Calculated properties

CsNaOsO4 (I-4) by MACE-MPA-0 (machine-learned potential) => lowest optical phonon at the zone centre (negative if imaginary) 65.07 cm⁻¹
C2H5N7O4 (P21/c), at 0.5 GPa by CHGNet 0.3.0+D3(BJ) (machine-learned potential) (remark: doubtful: it relaxed to a cell whose proportions differ from the given one's by over 8%) => lowest optical phonon at the zone centre (negative if imaginary) 39.31 cm⁻¹
BaPtS3 (P63/mmc) by PET-OMat-S (machine-learned potential) => lowest optical phonon at the zone centre (negative if imaginary) -30.46 cm⁻¹
CuRhF6 (P-31c) by MACE-MPA-0 (machine-learned potential) => lowest optical phonon at the zone centre (negative if imaginary) 55.92 cm⁻¹
Ga2TeSe (P63mc), +1.6% biaxial strain in the (0001) plane by r²SCAN+D3(BJ) => lowest optical phonon at the zone centre (negative if imaginary) 17.29 cm⁻¹
VRuCoSi3 (Pmm2) by PET-OMat-S (machine-learned potential) => lowest optical phonon at the zone centre (negative if imaginary) 150.9 cm⁻¹
NbIr3Al2 (P4/mmm) by SG4 => lowest optical phonon at the zone centre (negative if imaginary) 95.99 cm⁻¹
Sr2UMgO6 (Fm-3m) by DFT (r2SCAN) => lowest optical phonon at the zone centre (negative if imaginary) -170.1 cm⁻¹
LiCdInSe3 (Cm) by DFT (PBEsol) => lowest optical phonon at the zone centre (negative if imaginary) 43.98 cm⁻¹
SrLa2TiO6 (R-3) by SevenNet-l3i5 (machine-learned potential) => lowest optical phonon at the zone centre (negative if imaginary) 85.84 cm⁻¹
VRu7 (Fm-3m) by DFT (PBEsol) => lowest optical phonon at the zone centre (negative if imaginary) 114.8 cm⁻¹
RbHg2ScTe4 (I222) by DFT (PBEsol) => lowest optical phonon at the zone centre (negative if imaginary) 19.69 cm⁻¹
Cs2Cu2HfTe4 (C222) by MACE-MPA-0 (machine-learned potential) => lowest optical phonon at the zone centre (negative if imaginary) -34.98 cm⁻¹
Pt2ZnPb2 (P-3m1) by DFT (r2SCAN) => lowest optical phonon at the zone centre (negative if imaginary) 59.45 cm⁻¹
In6Ag2Ga (P-3m1) by PET-MAD-S 1.6 (machine-learned potential) => lowest optical phonon at the zone centre (negative if imaginary) 28.27 cm⁻¹
NpI3 (P63/m) by PET-OMat-S+D3(BJ) (machine-learned potential) (remark: not the ground state) => lowest optical phonon at the zone centre (negative if imaginary) 53.01 cm⁻¹
Ba2BiH (P4/nmm) by DFT (PBEsol) => lowest optical phonon at the zone centre (negative if imaginary) 37.65 cm⁻¹
Hf5MoCu2 (I4/mmm) by MACE-MPA-0 (machine-learned potential) => lowest optical phonon at the zone centre (negative if imaginary) 32.45 cm⁻¹
Ni2BiCuIn8 (P422) by DFT (PBEsol) => lowest optical phonon at the zone centre (negative if imaginary) -48.29 cm⁻¹
cadmium(II) bromide (CdBr2), free-standing 2D crystal, +1% uniaxial strain in its plane, at right angles to a shortest lattice vector by DFT (LDA) => lowest optical phonon at the zone centre (negative if imaginary) 79.89 cm⁻¹
TiMo15 (Pm-3m) by PET-OMAD-S (machine-learned potential) => lowest optical phonon at the zone centre (negative if imaginary) 147.4 cm⁻¹
HfNi7 (P-6m2) by MACE-MPA-0 (machine-learned potential) => lowest optical phonon at the zone centre (negative if imaginary) 87.75 cm⁻¹
AgCu2Sn4 (C2/m) by PET-OMat-S (machine-learned potential) => lowest optical phonon at the zone centre (negative if imaginary) 41.56 cm⁻¹
Pb3Sn2HgTe6 (C2/m) by DFT (PBEsol) => lowest optical phonon at the zone centre (negative if imaginary) 19.53 cm⁻¹